Calculated properties

## NaOsF6 [R-3m, #166]
GGA-PBEsol results
lowest optical phonon at the zone centre (negative if imaginary): -70.16 cm⁻¹

## MgCd2ZnSe4 [Amm2, #38]
PET-OMat-S (machine-learned potential) results
shear modulus (Hill average): 18.28 GPa
Young's modulus (Hill average): 48.47 GPa
Poisson's ratio (Hill average): 0.326
longitudinal speed of sound in a polycrystal: 3.857 km/s
transverse speed of sound in a polycrystal: 1.960 km/s
elastic Debye temperature: 216.6 K

## YAgPb2S4 [P2/m]
GGA-PBEsol results
remark: doubtful
mean electron effective mass: 0.33 electron masses

## Mg2Cd5Se7 [R3m, #160]
PBEsol+D3(BJ) results
computed band gap: 0.8 eV

## θ-Al2O3
CAM-B3LYP results
computed smallest direct gap: 10.32 eV
experiment: Al2O3 (sapphire, R-3c): band gap = 9.0 eV

## CoPSe [P213, #198]
GGA-PBEsol results
remark: doubtful
static dielectric constant: 31

## HfTiSi2O8 [C222, #21], -2.25% uniaxial strain along [010]
GGA-PBEsol results
remark: without LO-TO splitting
highest zone-center phonon frequency: 892 cm⁻¹

## PbTiO3 [C2/m]
GGA-PBEsol results
remark: doubtful
computed smallest direct gap: 2.499 eV

## wurtz-stannite MnCu2SiS4
PET-OMat-S (machine-learned potential) results
highest zone-centre vibration of the computed cell: 495.3 cm⁻¹

## W2GaC [P63/mmc, #194], at 4.5 GPa
revTPSS results
volume: 13 Å³ per atom

## Fe2Pd4CuPt [Cmmm, #65], at 4 GPa
v2-sregTM results
density of states within about 0.2 eV of the Fermi level: 0.597 states/eV per atom
spin polarisation near the Fermi level: -39.73 %
largest spin moment on one atom: 3.267 μB

## Ba3Ca [Fm-3m]
PET-OMat-S (machine-learned potential) results
volume: 58 Å³ per atom

## Ga4P3Bi [P-43m]
GGA-PBEsol results
remark: without LO-TO splitting
highest zone-center phonon frequency: 324 cm⁻¹

## ZrSi2 [I4/mmm, #139]
mBEEF results
computed band gap: 0.0 eV
experiment: ZrSi2 (phase not stated): band gap = 0 eV (metallic, no gap)

## Li2NiO2 [P-3m1]
rigid-ion Morse (force field) results
lowest optical phonon at the zone centre (negative if imaginary): 206.1 cm⁻¹

## Mg2CdZn2Se5 [I-4m2, #119]
HSE06 results
lowest optical phonon at the zone centre (negative if imaginary): 39.88 cm⁻¹

## Sr8RuIr3 [Pm-3m]
PET-OMat-S (machine-learned potential) results
bulk modulus: 35 GPa

## RbBrF2 [R-3m, #166]
r²SCAN results
lowest optical phonon at the zone centre (negative if imaginary): 67.40 cm⁻¹

## IrCuIn4 [P4/mmm, #123]
r²SCAN results
resistivity times mean free path, ρλ (along c): 11.19 10⁻¹⁶ Ω m²

## Pd3Si2 [R-3m, #166], +1.2% biaxial strain in the (0001) plane
r²SCAN results
volume: 15 Å³ per atom

## rhombohedral LaGaO3
r²SCAN results
lattice constant a: 5.531 Å
lattice constant c: 13.35 Å
density: 7.229 g/cm³
mean distance to the nearest neighbour: 2.066 Å
shortest distance from La to its first shell of neighbours: 2.428 Å
longest distance from La to its first shell of neighbours: 2.428 Å
experiment: a = 5.579, c = 13.54 Å (high-temperature, LaAlO3 type, high-temperature phase, hexagonal axes); LaGaO3 (perovskite, Pnma): density = 7.208 g/cm³ (from unit-cell volume)

## V2TiReS8 [Pmm2, #25]
vdW-DF2 results
density of states within about 0.4 eV of the Fermi level: 0.288 states/eV per atom
spin polarisation near the Fermi level: 41.74 %
largest spin moment on one atom: 0.887 μB

## ZrGe [Cmcm], -3% biaxial strain in the (001) plane
LDA results
remark: without LO-TO splitting
highest zone-center phonon frequency: 276 cm⁻¹

## NbMn4Cd [F-43m]
MACE-MPA-0 (machine-learned potential) results
shear modulus (Hill average): 61.50 GPa
Young's modulus (Hill average): 163.1 GPa
elastic constant C11: 232.6 GPa
elastic constant C12: 118.0 GPa
elastic constant C44: 64.50 GPa
Poisson's ratio (Hill average): 0.326